Computed values

At the GGA-PBEsol level, the (101) surface of MnFe2Al3 (P4/mmm) (8.1 Å film) shows a DOS within ~0.2 eV of EF of 1.082 states/eV per atom and a largest atomic spin magnetic moment of 2.698 Bohr magnetons.

At the r²SCAN level, Cs3BAs2 (110) (C2/c) (6.7 Å slab) shows an EA of 1.0 eV.